First-principles data

crystal	case	method	remark	result
low-density amorphous structure of InGaZnO₄ at 5.24 grams per cubic centimetre	In atom (bonded to 5 O; 3.77 Å from the defect) at an O vacancy holding two H (charge 0; as two H on metals; the missing O was bonded to 1 In, 1 Ga and 1 Zn; nearest metals Ga at 1.7 Å, Zn at 2.0 Å, In at 2.6 Å, Zn at 3.0 Å and In at 3.6 Å)	HSE06 on r2SCAN geometries	such values missed their lab check, which had only other elements; a learned potential made the glass; includes a lasting rearrangement of the glass	¹¹⁵In NQCC (C_Q) -379 MHz
a-In–Ga–Zn–O with cation ratio In:Ga:Zn = 5:1:3	In atom (bonded to 5 O at 2.01 to 2.50 Å), no defects, quench #5	DFT-r2SCAN	such values missed their lab check, which had only other elements; a learned potential made the glass	¹¹⁵In NQCC (C_Q) 324 MHz; quadrupolar asymmetry 0.41
a-In–Ga–Zn–O with cation ratio In:Ga:Zn = 1:1:2	In atom (bonded to 6 O at 2.07 to 2.52 Å), no defects, quench #8	DFT-r2SCAN	such values missed their lab check, which had only other elements; a learned potential made the glass	¹¹⁵In NQCC (C_Q) 339 MHz; quadrupolar asymmetry 0.47
amorphous In-Ga-Zn oxide (In:Ga:Zn = 3:1:1)	In atom (bonded to 5 O; 3.71 Å from the defect) at an O vacancy with one H 3.9 Å away (charge -1; as H on metal; the missing O was bonded to 2 In and 1 Zn; the metals nearest to the vacant site are Ga at 1.1 Å, Zn at 1.8 Å, Zn at 2.0 Å, In at 3.3 Å and Zn at 3.4 Å)	LAK on r2SCAN geometries	such values missed their lab check, which had only other elements; a learned potential made the glass; it may ionize in a larger cell; metals trap two of the electrons, and in HSE06 such forms are almost never as stable as charge +1	¹¹⁵In NQCC (C_Q) -335 MHz
a-In–Ga–Zn–O with cation ratio In:Ga:Zn = 3:1:2	In atom (bonded to 6 O; 3.96 Å from the defect) at interstitial H (charge -1; as a hydroxyl; nearest metals Ga at 2.4 Å, Ga at 2.5 Å, In at 2.6 Å, In at 2.7 Å and Zn at 3.2 Å)	HSE06 on r2SCAN geometries	such values missed their lab check, which had only other elements; a learned potential made the glass; it may ionize in a larger cell; metals trap two of the electrons, and in HSE06 such forms are almost never as stable as charge +1; the sign means little, as η is near 1	¹¹⁵In NQCC (C_Q) 172 MHz
amorphous In-Ga oxide (In:Ga = 3:1)	In atom (bonded to 5 O; 3.55 Å from the defect) at an O vacancy (charge +2; the missing O was bonded to 4 In; nearest metals In at 2.1 Å, In at 2.2 Å, In at 2.4 Å, In at 2.6 Å and In at 3.5 Å)	HSE06 on r2SCAN geometries	such values missed their lab check, which had only other elements; a learned potential made the glass; the structure isn't a minimum in HSE06	¹¹⁵In NQCC (C_Q) 300 MHz
a-In–Ga–Zn–O with cation ratio In:Ga:Zn = 3:2:1	In atom (with a share of the trapped electrons; neighbours O at 2.11, 2.11, 2.21, 2.45 and 2.50 Å; nearest metal Ga at 3.05 Å; 3.49 Å from the defect) at interstitial H (charge -1; as a hydroxyl; nearest metals Ga at 2.5 Å, In at 2.7 Å, In at 2.9 Å, In at 2.9 Å and In at 3.0 Å)	LAK on r2SCAN geometries	such values missed their lab check, which had only other elements; a learned potential made the glass; it may ionize in a larger cell; metals trap two of the electrons, and in HSE06 such forms are almost never as stable as charge +1; includes a lasting rearrangement of the glass	¹¹⁵In NQCC (C_Q) -204 MHz; quadrupolar asymmetry 0.63
amorphous In-Zn oxide (In:Zn = 5:1)	In atom (neighbours O at 2.01, 2.04, 2.09 and 2.19 Å; nearest metal In at 3.25 Å; 2.42 Å from the defect) at an O vacancy (charge +2; the missing O was bonded to 3 In; nearest metals In at 2.3 Å, In at 2.4 Å, In at 2.4 Å, In at 3.2 Å and In at 3.5 Å)	DFT-r2SCAN	such values missed their lab check, which had only other elements; a learned potential made the glass	¹¹⁵In NQCC (C_Q) 326 MHz; quadrupolar asymmetry 0.77
indium gallium oxide (amorphous, 1 In per 1 Ga)	In atom (bonded to 5 O; to 4 O without the defect; 2.63 Å from the defect) at an O vacancy holding one H (charge -1; as H on metal; the missing O was bonded to 1 In and 2 Ga; nearest metals Ga at 2.0 Å, Ga at 2.2 Å, In at 2.3 Å, In at 2.8 Å and In at 3.5 Å)	LAK on r2SCAN geometries	such values missed their lab check, which had only other elements; a learned potential made the glass; metals trap two of the electrons, and in HSE06 such forms are almost never as stable as charge +1; includes a lasting rearrangement of the glass	¹¹⁵In NQCC (C_Q) -303 MHz
a-In–Ga–Zn–O with cation ratio In:Ga:Zn = 4:1:1	In atom (bonded to 5 O; to 6 O without the defect; 2.17 Å from the defect) at an O vacancy (charge 0; the missing O was bonded to 4 In; nearest metals In at 1.8 Å, In at 2.1 Å, In at 2.2 Å, In at 2.8 Å and In at 3.5 Å)	LAK on r2SCAN geometries	such values missed their lab check, which had only other elements; a learned potential made the glass; includes a lasting rearrangement of the glass; the sign means little, as η is near 1	¹¹⁵In NQCC (C_Q) -141 MHz
indium gallium oxide (amorphous, 1 In per 2 Ga)	In atom (bonded to 5 O; 2.93 Å from the defect) at interstitial H (charge -1; as a hydroxyl; nearest metals Ga at 2.4 Å, Ga at 2.5 Å, Ga at 2.5 Å, In at 2.9 Å and Ga at 3.2 Å)	LAK on r2SCAN geometries	such values missed their lab check, which had only other elements; a learned potential made the glass; metals trap two of the electrons, and in HSE06 such forms are almost never as stable as charge +1	¹¹⁵In NQCC (C_Q) 354 MHz
amorphous In2O3	In atom (bonded to 5 O; 3.87 Å from the defect) at interstitial H (charge -1; as H on metal; nearest metals In at 1.9 Å, In at 2.0 Å, In at 2.8 Å, In at 3.0 Å and In at 3.3 Å)	HSE06 on r2SCAN geometries	such values missed their lab check, which had only other elements; a learned potential made the glass; usually not the lowest form at this charge; the sign means little, as η is near 1	¹¹⁵In NQCC (C_Q) -158 MHz
indium gallium oxide (amorphous, 2 In per 1 Ga)	In atom (bonded to 5 O; 3.40 Å from the defect) at an O vacancy holding one H (charge +1; as H on metal; the missing O was bonded to 2 In and 1 Ga; nearest metals Ga at 2.0 Å, In at 2.1 Å, In at 2.2 Å, In at 3.4 Å and In at 3.6 Å)	HSE06 on r2SCAN geometries	such values missed their lab check, which had only other elements; a learned potential made the glass; includes a lasting rearrangement of the glass	¹¹⁵In NQCC (C_Q) 299 MHz
amorphous In-Ga-Zn oxide (In:Ga:Zn = 2:3:1)	In atom (bonded to 6 O at 2.07 to 2.40 Å), defect-free, quenched sample 4	HSE06 on r2SCAN geometries	such values missed their lab check, which had only other elements; a learned potential made the glass	¹¹⁵In NQCC (C_Q) 268 MHz
indium zinc oxide (amorphous, 1 In per 3 Zn)	In atom (bonded to 5 O; 3.58 Å from the defect) at an O vacancy with one H 3.9 Å away (charge -1; as H on metal; the missing O was bonded to 1 In and 3 Zn; the metals nearest to the vacant site are Zn at 1.5 Å, Zn at 1.7 Å, Zn at 1.8 Å, Zn at 2.6 Å and Zn at 2.9 Å)	DFT-r2SCAN	such values missed their lab check, which had only other elements; a learned potential made the glass; metals trap two of the electrons, and in HSE06 such forms are almost never as stable as charge +1	¹¹⁵In NQCC (C_Q) -116 MHz; quadrupolar asymmetry 0.48
indium gallium oxide (amorphous, 1 In per 5 Ga)	In atom (bonded to 6 O; to 5 O without the defect; 2.49 Å from the defect) at an O vacancy (charge +2; the missing O was bonded to 1 In and 2 Ga; nearest metals Ga at 2.1 Å, Ga at 2.4 Å, In at 2.5 Å, Ga at 3.6 Å and Ga at 3.6 Å)	DFT-r2SCAN	such values missed their lab check, which had only other elements; a learned potential made the glass; includes a lasting rearrangement of the glass	¹¹⁵In NQCC (C_Q) -276 MHz; quadrupolar asymmetry 0.34
a-In–Ga–Zn–O with cation ratio In:Ga:Zn = 10:1:1	In atom (neighbours O at 2.09, 2.17, 2.19 and 2.22 Å; H at 1.74 Å; nearest metal In at 3.27 Å; 1.74 Å from the defect) at interstitial H (charge -1; as H on metal; nearest metals In at 1.7 Å, In at 2.0 Å, In at 3.1 Å, In at 3.5 Å and Ga at 3.7 Å)	LAK on r2SCAN geometries	such values missed their lab check, which had only other elements; a learned potential made the glass; usually not the lowest form at this charge	¹¹⁵In NQCC (C_Q) -277 MHz; quadrupolar asymmetry 0.23
indium zinc oxide (amorphous, 2 In per 1 Zn)	In atom (bonded to 5 O and 1 H; to 5 O without the defect; 1.92 Å from the defect) at interstitial H (charge -1; as H on metal; nearest metals In at 1.8 Å, In at 1.9 Å, Zn at 2.9 Å, In at 3.0 Å and In at 3.2 Å)	DFT-r2SCAN	such values missed their lab check, which had only other elements; a learned potential made the glass; usually not the lowest form at this charge	¹¹⁵In NQCC (C_Q) -119 MHz; quadrupolar asymmetry 0.63
amorphous In-Zn oxide (In:Zn = 1:1)	In atom (bonded to 6 O at 2.03 to 2.64 Å), defect-free, quenched sample 6	HSE06 on r2SCAN geometries	such values missed their lab check, which had only other elements; a learned potential made the glass	¹¹⁵In NQCC (C_Q) -406 MHz
a-In–Ga–Zn–O with cation ratio In:Ga:Zn = 5:1:6	In atom (bonded to 5 O; 3.96 Å from the defect) at interstitial H (charge +1; as a hydroxyl; nearest metals Zn at 2.5 Å, Zn at 2.5 Å, Zn at 2.5 Å, Zn at 2.6 Å and Zn at 2.8 Å)	HSE06 on r2SCAN geometries	such values missed their lab check, which had only other elements; a learned potential made the glass; includes a lasting rearrangement of the glass; the sign means little, as η is near 1	¹¹⁵In NQCC (C_Q) -177 MHz
amorphous In-Ga-Zn oxide (In:Ga:Zn = 1:4:1)	In atom (with a share of the trapped electrons; neighbours O at 2.25, 2.30, 2.31, 2.40 and 2.64 Å; nearest metal Zn at 3.27 Å; 2.5 Å from the defect) at an O vacancy holding one H (charge -1; as H on metal; the missing O was bonded to 1 In, 1 Ga and 1 Zn; nearest metals Zn at 2.2 Å, Ga at 2.2 Å, In at 2.5 Å, Ga at 2.8 Å and Zn at 3.1 Å)	HSE06 on r2SCAN geometries	such values missed their lab check, which had only other elements; a learned potential made the glass; it may ionize in a larger cell; metals trap two of the electrons, and in HSE06 such forms are almost never as stable as charge +1	¹¹⁵In NQCC (C_Q) 176 MHz; quadrupolar asymmetry 0.41